r²SCAN run on monoclinic HfO2 in P21/c, Sr on Hf's site, net spin 2 μB at charge +2 and 1 μB at charge +1, in a metastable form at charge +2 (remark: one charge would lose its carrier to a band; depends on the cell's size; the host also self-traps holes; such energies were too low in their lab check) finished: Franck-Condon photoionization energy for hole release from charge +2 = 0.15 eV